Simulation summary

compound & space group & system & functional & remark & volume per atom [Å³/atom] \\
\hline
MgHg3ZnTe5 & R3m & - & PBEsol & - & 33 \\
Cs2AgAs & Cmcm & under biaxial strain of +1.5% in the (001) plane & r²SCAN & - & 38 \\
Ba2PbSnSe3S & Pm & - & optB88-vdW & - & 33 \\
Hf3In2Al & P4/mmm & - & MACE-MPA-0 (machine-learned potential) & - & 21 \\
CsMgAgS2 & Cmme & under biaxial strain of +3% in the (010) plane & AM05 & - & 28 \\
Rh5Ag & P4/mmm & under 4 GPa pressure & MACE-MPA-0 (machine-learned potential) & - & 14 \\
LiFeTi2O6 & R3 & - & r2SCAN+rVV10 & not the ground state & 10 \\
HfZr2Co3Zn3In3 & Imm2 & - & r2SCAN+SOC & - & 16 \\